DFT results

Within GW (G0W0 from PBE), Ga4TeSe3 in P3m1, #156 (+1% uniaxial strain along [0001]) is found to have a computed smallest direct gap of 1.256 eV.
SrSnHf2O6 in P4/mmm, #123 was studied in r2SCAN0, where its computed smallest direct gap equals 5.181 eV.